DFT results

crystal; space group; case; functional; result; measured
UAsS; P4/nmm; species: ice, start: crystal; DFT (PBE); "energy liberated by reaction with solid H2O 0.55 eV per molecule; first-step gravimetric water uptake from ice, relative to the starting solid 5.2 %"; -
MgCuBe; Cmcm; -; r2SCAN meta-GGA; volume 12.7 Å³ per atom; -
BaAgSb; P6₃/mmc; -; HSEsol; computed band gap Eg 0.44 eV; -
CaO₂H₂; Pnma; -; DFT (PBE); "ρ_calc 2.25 g/cm3; cohesive energy 4.41 eV atom⁻¹"; CaO2H2 (P-3m1): density = 2.2 g/cm³ (relative density), cohesive energy = 2097.9 kJ/mol, or 4.3487 eV per atom (298 K, enthalpy of atomisation at 298.15 K)